DFT results

formula  symmetry  functional  remark  result
Sn6PTe3S2  No. 12  r2SCAN+rVV10  -  elastic tensor component C46 16.2 GPa
Rb2CuAuBr2Cl4  No. 139  r2SCAN+rVV10  -  m_e* 0.26 m_0
Cr3Pd12Ga  No. 123  r2SCAN  -  average Bader charge of Cr 1.03 e; average Bader charge of Pd -0.31 e; average Bader charge of Ga 0.69 e
CaMg4Ag5  No. 123  r2SCAN  -  plasma frequency 6.97 eV; √⟨v_F²⟩ 10.2 ×10⁵ m/s; ρ_0λ product 11.0 ×10⁻¹⁶ Ω m²; minimum unscreened plasma frequency 6.47 eV; Drude plasma energy (maximum over directions) 7.21 eV; ρ × λ (best axis) 10.3 ×10⁻¹⁶ Ω m²
FrUSe3  Pm-3m  r2SCAN+rVV10  -  theoretical band gap 0.6 eV
C20O2I2F8  P21/c  r2SCAN+rVV10  -  E_f -0.4 eV per atom
SrCeAg2F8  No. 47  HSE06  -  theoretical band gap 1.7 eV
vlodavetsite (Ca2Al(SO4)2ClF2·4H2O)  -  r2SCAN  -  elastic tensor component C11 90.9 GPa; elastic tensor component C12 5.4 GPa; elastic tensor component C13 24.3 GPa; elastic tensor component C33 146 GPa; elastic tensor component C44 16.8 GPa; elastic tensor component C66 15.6 GPa
Zr3Rh4Al8  No. 225  r2SCAN  metallic, and in good metals electrons carry most of the heat  Pugh's ratio B/G 1.64; longitudinal sound velocity v_L 6.77 km s⁻¹; shear wave velocity 3.92 km s⁻¹; Debye-averaged speed of sound 4.35 km s⁻¹; Debye temp. 517 K; minimum lattice contribution to the thermal conductivity 1.3 W m-1 K-1
Ca3Rh2Ge7  No. 65  r2SCAN  -  DOS at the Fermi level 0.40 per eV per atom
Cs2Co3(N3)8  No. 14  r2SCAN  -  splitting between the top valence band and the next same-spin band 0.03 eV
Cs3Hg2Br7  Cmmm  r2SCAN + spin-orbit coupling  -  spin-splitting energy ΔE (VB) 0.00 meV; spin-splitting coefficient α_VB 0.00 eV Å; conduction-band spin splitting Δ_c 0.00 meV; k-linear conduction-band spin-splitting coefficient 0.00 eV Å